PBEsol predicts that an orthorhombic MnFe₄(001) slab (Fmmm, no. 69) (9.9 Å film) has a mean nearest-neighbor separation of 2.402 Å, a vertical distance between the film's topmost and bottommost nuclei of 7.858 Å and a minimum interatomic distance of 2.402 Å.